DFT results

We ran r²SCAN on Cu4Ba3Si2 (space group C2/m) and found that its real part of the dielectric constant at a wavelength of 633 nm is -1.2 and its optical dielectric constant (imaginary part, 633 nm) is 14.
When ScTiGa2 (space group P4/mmm) is calculated with r²SCAN, the real part of the dielectric constant at a wavelength of 633 nm is 1.9 and the optical dielectric constant (imaginary part, 633 nm) is 15.
We ran r²SCAN on InZnRhNi (space group Pmmm) and found that its real part of the dielectric constant at a wavelength of 633 nm is -4.4 and its optical dielectric constant (imaginary part, 633 nm) is 17.
We ran r²SCAN on Ga10PtLa3 (space group Pmmm) and found that its real part of the dielectric constant at a wavelength of 633 nm is 0.44 and its optical dielectric constant (imaginary part, 633 nm) is 23.